First-principles data

At the r2SCAN+rVV10 level, adsorbed MoF6 on a bare α-Al2O3 (0001) surface (non-dissociative adsorption, θ = 0.73 nm⁻²) (remark: partly dissociated, with a bond stretched by over 18%; at best metastable, as a reacted form is lower in r2SCAN+rVV10; a bond of the surface opens) shows a surface deformation energy of 3.83 eV, an adsorbate deformation energy of 4.40 eV, an interaction energy between the distorted adsorbate and distorted surface of -10.55 eV and a non-local dispersion part of the adsorption energy of -0.34 eV.

At the r2SCAN+rVV10 level, SiMe3Cl adsorbed on β-Si3N4(0001) with 6.0 OH and 6.0 NH per nm² (coverage 0.67 per nm², intact) (remark: the surface is metastable, as it has a lower form) shows a surface deformation energy of 0.14 eV, an adsorbate deformation energy of 0.02 eV, an interaction energy between the distorted adsorbate and distorted surface of -0.62 eV and a non-local dispersion part of the adsorption energy of -0.29 eV.

At the r2SCAN+rVV10 level, AlCl3 adsorbate on the clean (111) surface of nickel (non-dissociative adsorption, θ = 1.20 nm⁻²) (remark: at best metastable, as a reacted form is lower in r2SCAN+rVV10) shows a surface deformation energy of 0.11 eV, an adsorbate deformation energy of 1.45 eV, an interaction energy between the distorted adsorbate and distorted surface of -3.78 eV, a non-local dispersion part of the adsorption energy of -0.50 eV, a ΔE_ZPE on adsorption of 0.00 eV and an ω_max of the adsorbate (harmonic) of 528 cm-1.

At the r2SCAN+rVV10 level, pyridine adsorbed on α-cristobalite SiO2(101) with 4.9 Si-CH3 per nm² (non-dissociative adsorption, θ = 0.61 nm⁻²) shows a surface deformation energy of 0.01 eV, an adsorbate deformation energy of 0.00 eV, an interaction energy between the distorted adsorbate and distorted surface of -0.35 eV and a non-local dispersion part of the adsorption energy of -0.22 eV.

According to r2SCAN+rVV10, pyridine adsorbed on fluorinated anatase TiO2(101), with 5.2 terminal F and 5.2 bridging F per nm² (non-dissociative adsorption, θ = 0.86 nm⁻²) has a surface deformation energy of 1.12 eV, an adsorbate deformation energy of 0.02 eV, an interaction energy between the distorted adsorbate and distorted surface of -1.97 eV and a non-local dispersion part of the adsorption energy of -0.34 eV.

At the r2SCAN+rVV10 level, SiH2(NEt2)2 adsorbed on bare NiSi(010), in the setting Pnma, whose b is the shortest axis (non-dissociative adsorption, θ = 0.44 nm⁻²) (remark: the thin slab distorts; the surface is metastable, as it has a lower form) shows a surface deformation energy of 0.47 eV, an adsorbate deformation energy of 1.84 eV, an interaction energy between the distorted adsorbate and distorted surface of -4.91 eV and a non-local dispersion part of the adsorption energy of -0.87 eV.

According to r2SCAN+rVV10, amorphous InGaZnO4 bearing 6.9 OH per nm², with adsorbed O2 (non-dissociative adsorption, θ = 0.86 nm⁻²) (remark: one small patch, and a learned potential made the glass; the surface is metastable, as it has a lower form) has a surface deformation energy of 0.01 eV, an adsorbate deformation energy of 0.00 eV, an interaction energy between the distorted adsorbate and distorted surface of -0.25 eV, a non-local dispersion part of the adsorption energy of -0.16 eV, a ΔE_ZPE on adsorption of 0.02 eV and an ω_max of the adsorbate (harmonic) of 1594 cm-1.

According to r2SCAN+rVV10, tricarbonyl(2,3-dimethylbutadiene)ruthenium adsorbed on Ru(0001), with a full layer of H in fcc hollows (non-dissociative adsorption, θ = 0.99 nm⁻²) has a surface deformation energy of 0.00 eV, an adsorbate deformation energy of 0.01 eV, an interaction energy between the distorted adsorbate and distorted surface of -0.69 eV and a non-local dispersion part of the adsorption energy of -0.57 eV.

At the r2SCAN+rVV10 level, H2S adsorbed on GaN(0001), with NH2 on three in four of the top Ga atoms and NH3 on the rest (coverage 0.95 per nm², intact) (remark: the slab has an unscreened polarization field) shows a surface deformation energy of 0.02 eV, an adsorbate deformation energy of 0.00 eV, an interaction energy between the distorted adsorbate and distorted surface of -0.28 eV, a non-local dispersion part of the adsorption energy of -0.11 eV, a ΔE_ZPE on adsorption of 0.05 eV and an ω_max of the adsorbate (harmonic) of 2681 cm-1.

According to r2SCAN+rVV10, AlHMe2 adsorbed on bare C54-TiSi2(001) (non-dissociative adsorption, θ = 0.64 nm⁻²) (remark: the thin slab distorts; the surface is metastable, as it has a lower form; at best metastable, as a reacted form is lower in r2SCAN+rVV10) has a surface deformation energy of 0.29 eV, an adsorbate deformation energy of 2.30 eV, an interaction energy between the distorted adsorbate and distorted surface of -4.84 eV and a non-local dispersion part of the adsorption energy of -0.33 eV.

According to r2SCAN+rVV10, EtOH adsorbed on bare Ge(100), with buckled dimers (p(2×2)) (coverage 0.78 per nm², intact) has a surface deformation energy of 0.07 eV, an adsorbate deformation energy of 0.04 eV, an interaction energy between the distorted adsorbate and distorted surface of -1.08 eV and a non-local dispersion part of the adsorption energy of -0.23 eV.

At the r2SCAN+rVV10 level, AlCl3 adsorbed on fluorinated MgO(111), with 13.1 bridging F per nm² (coverage 1.09 per nm², intact) shows a surface deformation energy of 0.30 eV, an adsorbate deformation energy of 0.26 eV, an interaction energy between the distorted adsorbate and distorted surface of -1.18 eV, a non-local dispersion part of the adsorption energy of -0.31 eV, a ΔE_ZPE on adsorption of 0.03 eV and an ω_max of the adsorbate (harmonic) of 586 cm-1.

At the r2SCAN+rVV10 level, the SnCl4/Si(100) adsorption system, bare p(2×2) substrate with buckled dimers (non-dissociative adsorption, θ = 0.85 nm⁻²) (remark: partly dissociated, with a bond stretched by over 18%; at best metastable, as a reacted form is lower in r2SCAN+rVV10) shows a surface deformation energy of 1.24 eV, an adsorbate deformation energy of 5.77 eV, an interaction energy between the distorted adsorbate and distorted surface of -11.36 eV, a non-local dispersion part of the adsorption energy of -0.53 eV, a ΔE_ZPE on adsorption of 0.00 eV and an ω_max of the adsorbate (harmonic) of 432 cm-1.

At the r2SCAN+rVV10 level, HfCl4 adsorbed on bare AlN(10-10) (coverage 1.08 per nm², intact) shows a surface deformation energy of 2.45 eV, an adsorbate deformation energy of 4.90 eV, an interaction energy between the distorted adsorbate and distorted surface of -12.56 eV, a non-local dispersion part of the adsorption energy of -0.65 eV, a ΔE_ZPE on adsorption of 0.04 eV and an ω_max of the adsorbate (harmonic) of 351 cm-1.

According to r2SCAN+rVV10, Mo(C6H6)2 adsorbed on bare Mo(110) (coverage 0.89 per nm², intact) (remark: partly dissociated, with a bond stretched by over 18%; at best metastable, as a reacted form is lower in r2SCAN+rVV10) has a surface deformation energy of 0.62 eV, an adsorbate deformation energy of 6.33 eV, an interaction energy between the distorted adsorbate and distorted surface of -10.30 eV and a non-local dispersion part of the adsorption energy of -1.21 eV.

According to r2SCAN+rVV10, Zr(NEtMe)4 adsorbed on bare TiN(100) (non-dissociative adsorption, θ = 0.56 nm⁻²) has a surface deformation energy of 0.67 eV, an adsorbate deformation energy of 1.98 eV, an interaction energy between the distorted adsorbate and distorted surface of -5.62 eV and a non-local dispersion part of the adsorption energy of -1.45 eV.